Simulation summary

one Mn atom on substrate-free monolayer 1H-MoTe2 with one vacant Mo site | RPBE on r²SCAN+rVV10 geometries (remark: not checked against measurements; a trap on the path costs more to leave; leaving the opening costs more) | penetration barrier through the sheet from the landing site: 0.36 eV
alpha-cristobalite SiO2 (101) surface, single silanol coverage 4.9 /nm², reaction O-H* + SiCl4 → O-SiCl3* + HCl (first ligand exchange), A = 1.63 nm² per surface cell | r²SCAN+rVV10 (remark: not checked against measurements) | binding energy before reaction (negative if bound): -0.41 eV | reaction energy from separated reactants to separated products: -0.48 eV | product-complex energy relative to the separated reactants (products adsorbed, not yet desorbed): -0.93 eV | ΔE_des of the gaseous product: 0.45 eV
clean (0001) surface of ruthenium, F atom (bonded to C; one of 3 alike) of intact adsorbed CF3, adsorbate coverage of 0.99 per nm² | PBEsol ΔSCF on r²SCAN+rVV10 geometries (remark: not checked against measurements) | F 1s XPS chemical shift referenced to F bonded to H in the free HF molecule after addition of the adsorbate-free surface's work function: -3.31 eV
cubic W [Im-3m], (112) coherent twin boundary, biaxially stretched by 2% in the plane | PBEsol on r²SCAN geometries (remark: not checked against measurements) | fault energy per unit area: 783 mJ/m²